First-principles data

## monoclinic Sr₂CaB₂O₆(1 1 2̄) surface (C2/m, #12), O-terminated, with SrO beneath, from the bulk band edges
DFT (r2SCAN) results
electron affinity χ: 0.33 eV

## monoclinic Sn₂Be₂AsP₃(1 1 1̄) surface (C2, #5), P-terminated, with Sn beneath, from the bulk band edges
DFT (r2SCAN) results
electron affinity χ: 4.24 eV

## tetragonal ZnMg₃O₄(1 1 0) surface (P4/mmm, #123), ZnMg3O4-terminated, with ZnMg3O4 beneath, from the bulk band edges
hybrid DFT (HSE06) results
electron affinity χ: 0.96 eV

## tetragonal Ga₄MnMgSe₈(1 0 2) surface (P4̄, #81), Se-terminated, with MgGa₂Se₃ beneath, from the bulk band edges
r²SCAN+rVV10 results
electron affinity χ: 4.07 eV

## tetragonal GeSi₃(1 0 1) surface (P4̄m2, #115), terminated by 2 Si, with GeSi beneath, from the bulk band edges
hybrid DFT (HSE06) results
electron affinity χ: 4.14 eV

## monoclinic GaCuSeS(1 1 1̄) surface (Cc, #9), Cu-terminated, with S and Cu beneath, from the bulk band edges
DFT (r2SCAN) results
electron affinity χ: 4.16 eV

## rhombohedral magnesium monosulfide (MgS) (R3m, #160), (112̄0)-oriented surface, MgS-terminated, with MgS beneath, from the bulk band edges
DFT (r2SCAN) results
electron affinity χ: 2.69 eV

## monoclinic yttrium pentaphosphide (YP₅) (P2₁/m, #11), (1 0 2̄)-oriented surface, terminated by half a plane of P, with YP₂ beneath, from the bulk band edges
DFT (r2SCAN) results
electron affinity χ: 5.38 eV

## SrZn2N2 (P-3m1), (0001) surface, ending in Zn over N, from the bulk band edges
hybrid DFT (HSE06) results
electron affinity χ: 2.75 eV

## zircon lutetium vanadate(1 0 0) surface, O-terminated, with LuVO₂ beneath, from the bulk band edges
hybrid DFT (HSE06) results
electron affinity χ: 4.34 eV

## CaLaFe2O6 (Pmn21), (001) surface, ending in 2 O over O, from the bulk band edges
hybrid DFT (HSE06) results
electron affinity χ: 5.19 eV

## trigonal Bi₂CaO₆(112̄1) surface (P3̄1m, #162), terminated by half a plane of Bi, with O beneath, from the bulk band edges
hybrid DFT (HSE06) results
electron affinity χ: 5.05 eV

## monoclinic calcium gallogermanate (Ca₃Ga₂Ge₄O₁₄) (C2, #5), (2 0 1̄)-oriented surface, O-terminated, with Ca and O beneath, from the bulk band edges
DFT (r2SCAN) results
electron affinity χ: 2.67 eV

## triclinic AgBSe₂(0 0 1) surface (P1̄, #2), Se-terminated, with Se and B beneath, from the bulk band edges
hybrid DFT (HSE06) results
electron affinity χ: 4.07 eV

## tetragonal CrLa₃N₅(1 0 0) surface (I4/mcm, #140), La-terminated, with 2 N beneath, from the bulk band edges
hybrid DFT (HSE06) results
remark: The ionisation energy lies outside the usual range, so it may be wrong
electron affinity χ: 0.76 eV

## Ba3Sb4 (Fdd2), (130) surface, ending in 0.5 Ba (out of 3 Ba) over half a plane of Sb, half a plane of Sb and Sb, from the bulk band edges
hybrid DFT (HSE06) results
electron affinity χ: 3.01 eV

## orthorhombic calcium tantalum oxynitride (CaTaO₂N) (Pmc2₁, #26), (1 1 0)-oriented surface, terminated by O (out of Ca₂ON), with Ta, ON, Ca₂N (out of Ca₂ON) and O beneath, from the bulk band edges
DFT (r2SCAN) results
electron affinity χ: 1.87 eV

## ScGaO3 (C2/c), (001) surface, ending in 3 O over Ga, from the bulk band edges
DFT (r2SCAN) results
electron affinity χ: 2.70 eV

## monoclinic MnNiO₂F₂(1 1 0) surface (P2/c, #13), F-terminated, with O beneath, from the bulk band edges
r²SCAN+U results
electron affinity χ: 5.34 eV

## triclinic Cs₂Al₂O₉P₂(1 1̄ 1) surface (P1̄, #2), O-terminated, with O and AlO beneath, from the bulk band edges
DFT (r2SCAN) results
electron affinity χ: 1.82 eV

## Zr2Ni2InSb (I-42d), (101) surface, ending in ZrSb over Ni, from the bulk band edges
hybrid DFT (HSE06) results
electron affinity χ: 3.75 eV

## Ba3InRu2O9 (P63/mmc), (10-10) surface, ending in half a plane of Ba2In2 over O, from the bulk band edges
DFT (r2SCAN) results
electron affinity χ: 3.42 eV

## Ca2Mn3O8 (C2/m), (31-1) surface, ending in 2 O over Mn, from the bulk band edges
hybrid DFT (HSE06) results
electron affinity χ: 3.98 eV

## C24H24Cl6Cu2N4O8 (P-1), (01-1) surface, ending in Cl over HCl, Cl, half a plane of C2H2, CH2 and H, from the bulk band edges
r²SCAN+rVV10 results
electron affinity χ: 4.03 eV